{"formula": "Ti4C3N", "sg": "Pm-3m", "case": "(100) surface", "xc": "r2SCAN", "r²SCAN adsorption energy E_ads of molecularly adsorbed NH3 [eV]": -0.69}
{"formula": "GaCa (010)", "sg": "Cmcm", "xc": "r2SCAN", "r²SCAN adsorption energy E_ads of molecularly adsorbed NH3 [eV]": -0.73}
{"formula": "InSc3S (101)", "sg": "Pnma", "xc": "r2SCAN", "r²SCAN adsorption energy E_ads of molecularly adsorbed NH3 [eV]": -1.13}
{"formula": "SnCa (010)", "sg": "Cmcm", "xc": "r2SCAN", "r²SCAN adsorption energy E_ads of molecularly adsorbed NH3 [eV]": -0.78}
{"formula": "GaCa3O (100)", "sg": "Pm-3m", "xc": "r2SCAN", "r²SCAN adsorption energy E_ads of molecularly adsorbed NH3 [eV]": -0.61}
{"formula": "TiZr2N3 (10-12)", "sg": "P-3m1", "xc": "r2SCAN", "r²SCAN adsorption energy E_ads of molecularly adsorbed NH3 [eV]": -0.82}
{"formula": "SnFeMn2 (112)", "sg": "Imm2", "xc": "r2SCAN", "r²SCAN adsorption energy E_ads of molecularly adsorbed NH3 [eV]": -0.63}
{"formula": "Er5NiS4", "sg": "I4/m", "case": "(001) surface", "xc": "r2SCAN", "r²SCAN adsorption energy E_ads of molecularly adsorbed NH3 [eV]": -1.01}